Computed values

ordered Sc1.5Al1.5NO3 (space group C2/m, #12), neutral missing N atom, cell size N_atoms = 28 / MS0 / total spin moment ms of the cell: 0.998 Bohr magnetons / largest atomic spin magnetic moment: 0.279 Bohr magnetons
NpNa5O6 (space group C2/m, #12), Sr at the Na position (site 3 of 3), 1 in every 15 substituted / PBEsol+U / total spin moment ms of the cell: 1 Bohr magnetons / largest atomic spin magnetic moment: 0.568 Bohr magnetons
Fe2Ca2Ge2N (space group C2/m, #12), O at the N position, 1 in every 4 substituted / hybrid DFT (HSE06) / total spin moment ms of the cell: 26.43 Bohr magnetons / largest atomic spin magnetic moment: 3.180 Bohr magnetons
Al6PAs5 (space group P-4m2, #115), neutral missing As atom (site 1 of 3), cell size N_atoms = 48 / TASK (remark: doubtful) / total spin moment ms of the cell: 1.042 Bohr magnetons
SrZrGe2O7 (space group C2), Cl substituting for O (site 3 of 4), 1 in 21 / BLYP / total spin moment ms of the cell: 1 Bohr magnetons / largest atomic spin magnetic moment: 0.268 Bohr magnetons
V3O7 (trivanadium heptoxide) (space group Pmmn, #59), neutral missing vanadium atom (8-fold site), cell size N_atoms = 40 / r²SCAN+D3(BJ) / total spin moment ms of the cell: 1 Bohr magnetons
TlNa3I4 (space group Cmmm, #65), Te at the I position (next to 5 Na and 1 Tl), 12.5% Te-doped / TASK / total spin moment ms of the cell: 0.998 Bohr magnetons / largest atomic spin magnetic moment: 0.365 Bohr magnetons
BGe5N8 (space group P1, #1), closely spaced dopants / PBEsol+D3 (remark: doubtful: the moment doesn't fit the electron count, so bands are partly filled on this k-mesh) / total spin moment ms of the cell: 1.5 Bohr magnetons / largest atomic spin magnetic moment: 0.558 Bohr magnetons
CaCr2HfO6 (space group R3), neutral Ca vacancy, 40-atom cell / DFT (r2SCAN) / total spin moment ms of the cell: 2 Bohr magnetons / largest atomic spin magnetic moment: 2.533 Bohr magnetons
beta-iron disilicide, Co at the Fe position (site 2 of 2), 1 in every 8 substituted / DFT-PBEsol (remark: doubtful) / total spin moment ms of the cell: 0.082 Bohr magnetons / largest atomic spin magnetic moment: 0.024 Bohr magnetons
Sr3As2 (strontium arsenide) (space group C2/m, #12), Se at the As position, 1 in every 14 substituted / DFT (r2SCAN) (remark: doubtful) / total spin moment ms of the cell: 0.242 Bohr magnetons / largest atomic spin magnetic moment: 0.006 Bohr magnetons
Ba3VO6 (space group Cmc21), Cs substituting for Ba (7-fold site), 16.7% Cs / LDA+U (remark: doubtful: the cells may differ in a second way, such as a distortion that only some of them made, so their differences needn't come from the stated change) / total spin moment ms of the cell: 1 Bohr magnetons
VNbO5 (space group Pnma, #62), C at the O position (site 3 of 4), 1 in every 20 substituted / PBEsol+U / total spin moment ms of the cell: 2 Bohr magnetons / largest atomic spin magnetic moment: 1.141 Bohr magnetons
skippenite (Bi2Se2Te), P at the Se position, 1 in every 14 substituted / r²SCAN+rVV10 (remark: doubtful) / total spin moment ms of the cell: 0.500 Bohr magnetons / largest atomic spin magnetic moment: 0.135 Bohr magnetons
C40 chromium disilicide, Er at the Cr position, 1 in every 9 substituted / v2-sregTM (remark: doubtful) / total spin moment ms of the cell: 2.023 Bohr magnetons
Ba3SiO5 (tribarium silicate) (space group P-43m, #215), Sb at the Si position, 1 in every 4 substituted / r²SCAN+D4 / total spin moment ms of the cell: 1 Bohr magnetons / largest atomic spin magnetic moment: 0.143 Bohr magnetons
CrSbSe (space group P213), neutral Sb vacancy, 24-atom cell / DFT (LDA) / total spin moment ms of the cell: 25 Bohr magnetons / largest atomic spin magnetic moment: 3.708 Bohr magnetons
Ca3Li4Si2N6 (space group C2/m, #12), neutral N interstitial, cell size N_atoms = 30 / GAM / total spin moment ms of the cell: 1 Bohr magnetons / largest atomic spin magnetic moment: 0.293 Bohr magnetons
ordered GaP0.25As0.5Sb0.25 (space group Amm2, #38), neutral missing Sb atom, cell size N_atoms = 32 / DFT (LDA) (remark: doubtful: the moment doesn't fit the electron count, so bands are partly filled on this k-mesh) / total spin moment ms of the cell: 0.564 Bohr magnetons / largest atomic spin magnetic moment: 0.054 Bohr magnetons
FePt3 (space group P4/mmm), Ni substituting for Pt (site 2 of 2), 1 in 24 / DFT (r2SCAN) (remark: doubtful) / total spin moment ms of the cell: 1.317 Bohr magnetons
beta-beryllium oxide, As at the O position, 1 in every 16 substituted / AM05 / total spin moment ms of the cell: 0.999 Bohr magnetons / largest atomic spin magnetic moment: 0.361 Bohr magnetons
Bi2CaS4, neutral missing Bi atom in a sheet, cell size N_atoms = 28 / DFT-PBEsol / total spin moment ms of the cell: 1 Bohr magnetons / largest atomic spin magnetic moment: 0.317 Bohr magnetons
AlPt2Hf2Sb (space group Fdd2, #43), neutral missing Hf atom, cell size N_atoms = 24 / GAM (remark: doubtful) / total spin moment ms of the cell: 0.009 Bohr magnetons
BSiPN4 (space group R3, #146), neutral missing P atom, cell size N_atoms = 49 / DFT (r2SCAN) / total spin moment ms of the cell: 1 Bohr magnetons / largest atomic spin magnetic moment: 0.167 Bohr magnetons